Computed values

Q: What does r2SCAN+rVV10 give for Fm-3m Au(111)/Pnma GeS(100)?
A: The shortest distance across is 2.67 Å and the interface dipole is 0.735 eV.

Task: estimate the r2SCAN+rVV10 result for P63/m LaBr3(10-10)/Pnma MgB4(001).
Answer: shortest distance across 2.49 Å and interface dipole 0.314 eV

Task: estimate the r2SCAN+rVV10 result for Pm-3n V3Sb(100)/Pna21 BeSiN2(010).
Answer: shortest distance across 1.91 Å and interface dipole -0.829 eV

Q: What does r2SCAN+rVV10 give for Pm-3m ErMg(100)/Pnma GeS(100), fit 2?
A: The shortest distance across is 2.53 Å and the interface dipole is -0.804 eV.